Simulation summary

A Ga atom (neighbours O at 1.85, 1.85 and 1.85 Å; H at 1.65 Å; nearest metal Zn at 3.03 Å; 1.65 Å from the defect) at an O vacancy holding one H (charge +1; as H on metal; the missing O was bonded to 2 Ga and 1 Zn; nearest metals Ga at 1.8 Å, Zn at 1.8 Å, Ga at 2.9 Å, Zn at 3.8 Å and Ga at 3.9 Å) in amorphous InGaZnO4 was studied in LAK on r2SCAN geometries (remark: such values missed their lab check; a learned potential made the glass), where its quadrupole coupling C_Q of ⁷¹Ga equals 15.8 MHz and its field-gradient asymmetry η equals 0.67.